Calculated properties

Compound & Symmetry & Case & Functional & Remark & Equilibrium E$_{a}$ for Ir-vacancy-assisted diffusion from the ground-state site, Ir-rich [eV] & Activation energy for Ir-vacancy-mediated diffusion at equilibrium under O-rich conditions, referenced to the most stable site [eV] \\
\hline
IrO$_{2}$ & P4$_{2}$/mnm & Hf impurity, rich limits set by the pure elements or spontaneous vacancies, ignoring other compounds & DFT (r2SCAN) & this method missed its lab check; this route is in doubt & 8.67 & 5.81 \\